Simulation summary

rhombohedral AlInMgO₄ (R3m, No. 160), constrained to the CdInAlO₄ lattice by DFT (PBEsol) → mean distance to the closest neighbouring atom 2.017 Å, average distance from the Mg site to its 4 nearest neighbors 2.044 Å
AlN, uniaxial [11̄00] strain of +2.4%, laterally clamped by DFT (PBEsol) → mean distance to the closest neighbouring atom 1.907 Å, minimum first-shell distance around Al 1.907 Å, longest Al–neighbour distance in the first coordination sphere 1.916 Å
tetragonal B₂NAs (P4̄m2, No. 115), (100) biaxial strain, ε∥ = +2%, ε⊥ = 0 by DFT (r2SCAN) → mean distance to the closest neighbouring atom 1.802 Å, minimum first-shell distance around N 1.730 Å, longest N–neighbour distance in the first coordination sphere 1.759 Å
rhombohedral GaBP₂ (R3m, No. 160), (0001) biaxial strain, ε∥ = +3%, ε⊥ = 0 by PBE+D3(BJ) → mean distance to the closest neighbouring atom 2.096 Å, minimum first-shell distance around B 1.962 Å, longest B–neighbour distance in the first coordination sphere 2.172 Å
trigonal ZnBeS₂ (P3m1, No. 156), uniaxial [0001] strain of +2%, laterally clamped by DFT (PBEsol) → mean distance to the closest neighbouring atom 2.174 Å, minimum first-shell distance around Zn 2.283 Å, longest Zn–neighbour distance in the first coordination sphere 2.331 Å
rhombohedral CuAl (R3̄m, No. 166), constrained to the PtCu lattice by DFT (PBEsol) → mean distance to the closest neighbouring atom 2.635 Å, average distance from the Al site to its 12 nearest neighbors 2.667 Å
GaAs, +0.75% [110]/[001] shear strain by DFT (PBEsol) → mean distance to the closest neighbouring atom 2.460 Å, minimum first-shell distance around Ga 2.460 Å, longest Ga–neighbour distance in the first coordination sphere 2.468 Å
trigonal CdAg₂Au (P3̄m1, No. 164), constrained to the AuAg₂In lattice by DFT (PBEsol) → mean distance to the closest neighbouring atom 2.879 Å, average distance from the Cd site to its 12 nearest neighbors 2.969 Å
cubic Al₂Au (Fm3̄m, No. 225), constrained to the AuIn₂ lattice by DFT (PBEsol) → mean distance to the closest neighbouring atom 2.830 Å, average distance from the Al site to its 4 nearest neighbors 2.830 Å
rock-salt NaBr, (110) biaxial strain, ε∥ = -1.5%, ε⊥ = 0 by DFT (r2SCAN) → mean distance to the closest neighbouring atom 2.921 Å, minimum first-shell distance around Br 2.921 Å, longest Br–neighbour distance in the first coordination sphere 2.944 Å
cubic NbH₂ (Fm3̄m, No. 225), constrained to the VH₂ lattice by DFT (PBEsol) → mean distance to the closest neighbouring atom 1.803 Å, average distance from the Nb site to its 8 nearest neighbors 1.803 Å
BeSnS2 (P3m1), on the lattice of BeZnS2 by DFT (PBEsol) → mean distance to the closest neighbouring atom 2.149 Å, average distance from the Sn site to its 4 nearest neighbors 2.525 Å